DFT results

At the r2SCAN level, Hf₂S₃ (Cc, no. 9) shows an electrons per atom (filled shells, Hf 5d) of 3.0, an electrons per atom (filled shells, S 3p) of 4.5 and a band centre from the Fermi level (filled shells, S 3p) of -4.72 eV. According to r2SCAN, SrLa₃Co (Cmmm, no. 65) has a wavelength (dip in reflectance) of 670 nm and a reflectance (dip in reflectance) of 55 %. At the r2SCAN level, Ta₂RuPt (C2/m, no. 12) shows a resistivity times mean free path along worst axis of 18.9 ×10⁻¹⁶ Ω m². At the r2SCAN level, Ho₂Ni₂Pb (Cmmm, no. 65) shows a formation energy of -0.6 eV per atom.